Simulation summary

Task: estimate the DFT (r2SCAN) result for an O atom (bonded to 3 Ga and 1 Zn; to 3 Ga without the defect; 3.78 Å from the defect) at interstitial H (charge -1; as a hydroxyl; nearest metals Zn at 2.1 Å, Ga at 2.3 Å, Ga at 2.5 Å, In at 2.9 Å and In at 3.2 Å) in melt-quenched amorphous InGaZnO4 (quench rate 270 K/ps) (remark: not checked against measurements; a learned potential made the glass; metals trap two of the electrons, and in HSE06 such forms are almost never as stable as charge +1; includes a lasting rearrangement of the glass; without the cell's charged background, about 0.2 eV higher per unit of positive charge; with the core hole its sign may differ).
Answer: initial-state chemical shift of the O 1s binding energy from its mean in the defect-free film 0.28 eV and defect-induced initial-state shift in the O 1s binding energy of the same atom 0.18 eV

Task: estimate the DFT (r2SCAN) result for an O atom (bonded to 1 In, 1 Ga and 2 Zn; 3.71 Å from the defect) at interstitial H (charge +1; as a hydroxyl; nearest metals Zn at 2.3 Å, Zn at 2.3 Å, Zn at 2.5 Å, In at 2.6 Å and In at 2.7 Å) in amorphous indium gallium zinc oxide with an atomic ratio of In:Ga:Zn = 3:1:2 (remark: not checked against measurements; a learned potential made the glass; without the cell's charged background, about 0.2 eV higher per unit of positive charge; with the core hole its sign may differ).
Answer: initial-state chemical shift of the O 1s binding energy from its mean in the defect-free film 0.52 eV and defect-induced initial-state shift in the O 1s binding energy of the same atom 0.28 eV